Calculated properties

1. orthorhombic SrSiO3 (Cmcm, #63), temperature: 1000, phases: crystal: r2SCAN+rVV10 V_cryst (AIMD, 1000 K) 15.25 Å3/atom